DFT results

compound & symmetry & system & functional & remark & result \\
\hline
Co2AuS4 & I41/amd & Mn substituting for Au, 1 in 4 & PBEsol+DMFT & - & largest lasting moment of a d shell in the paramagnet 3.966 μB; largest instantaneous moment of a d shell 4.072 μB \\
InMnGaF6 & P312 & F_{i}×, cell size N_atoms = 27 & PBEsol+DMFT & - & largest lasting moment of a d shell in the paramagnet 4.905 μB; largest instantaneous moment of a d shell 4.914 μB \\
Ta3MoAsP3 & Amm2 & substitutional vanadium impurity at the Mo site, V doping level: 25% & PBEsol+DMFT & - & largest lasting moment of a d shell in the paramagnet 0.202 μB; largest instantaneous moment of a d shell 1.873 μB \\
FeCo4 & I4/m & (100)-oriented surface, 9.4 Å thin film & PBEsol+DMFT & - & largest lasting moment of a d shell in the paramagnet 2.656 μB; largest instantaneous moment of a d shell 2.844 μB \\
La3CoGa3Ge2 & P31m & Ga_{i}×, cell size N_atoms = 27 & PBEsol+DMFT & - & largest lasting moment of a d shell in the paramagnet 0.387 μB; largest instantaneous moment of a d shell 1.489 μB \\
MnRhPtAl & F-43m & - & PBEsol+DMFT & - & largest lasting moment of a d shell in the paramagnet 3.878 μB; largest instantaneous moment of a d shell 3.986 μB \\
CrIrGa2 & Fm-3m & - & PBEsol+DMFT & - & largest lasting moment of a d shell in the paramagnet 3.056 μB; largest instantaneous moment of a d shell 3.379 μB \\
Heusler MnCo2Si & Fm-3m & Ta_{Co}, site fraction 1/16 & PBEsol+DMFT & - & largest lasting moment of a d shell in the paramagnet 3.263 μB; largest instantaneous moment of a d shell 3.471 μB \\
Nb4NiP & P4/mcc & P_{Ni}×, cell size N_atoms = 24 & PBEsol+DMFT & - & largest lasting moment of a d shell in the paramagnet 0.109 μB; largest instantaneous moment of a d shell 1.739 μB \\
huntite-type LaFe3B4O12 & - & V_{Fe}×, cell size N_atoms = 40 & PBEsol+DMFT & not the ground state & largest lasting moment of a d shell in the paramagnet 4.683 μB; largest instantaneous moment of a d shell 4.712 μB \\
RuIr5 & P4/mmm & (110)-oriented surface, 7.6 Å thin film & PBEsol+DMFT & - & largest lasting moment of a d shell in the paramagnet 0.260 μB; largest instantaneous moment of a d shell 1.635 μB; mass enhancement of the quasiparticles 1.042 \\
Co6NiCu3 & P3m1 & Mn substituting for Cu (site 2 of 3), 16.7% Mn & PBEsol+DMFT & - & largest lasting moment of a d shell in the paramagnet 0.919 μB; largest instantaneous moment of a d shell 2.125 μB \\
TaMn2Co3 & Cmmm & (010)-oriented surface, 6.2 Å thin film & PBEsol+DMFT & - & largest lasting moment of a d shell in the paramagnet 3.670 μB; largest instantaneous moment of a d shell 3.804 μB \\
Mn2IrCo2NiGa2 & P-4m2 & - & PBEsol+DMFT & - & largest lasting moment of a d shell in the paramagnet 3.438 μB; largest instantaneous moment of a d shell 3.620 μB \\
hexagonal Ti3Sn & - & Mn_{Sn}, Mn doping level: 25% & PBEsol+DMFT & - & largest lasting moment of a d shell in the paramagnet 3.469 μB; largest instantaneous moment of a d shell 3.645 μB \\
W2CoNi4Cu & P4/mmm & - & PBEsol+DMFT & - & largest lasting moment of a d shell in the paramagnet 0.297 μB; largest instantaneous moment of a d shell 1.485 μB; mass enhancement of the quasiparticles 1.204 \\